First-principles data

| crystal | symmetry | system | functional | remark | surface energy γ [J/m2] |
|---|---|---|---|---|---|
| MnFe4 | Fmmm | (110) surface | DFT-r2SCAN | - | 2.3 |
| wolframite-type MoNiO4 (010) | - | - | r2SCAN+U | - | 0.7 |
| ZrHf2O (021) | Cc | - | DFT-r2SCAN | - | 1.9 |
| As16S17 (001) | P2 | - | r2SCAN+rVV10 | perhaps lowered by a distortion | 0.1 |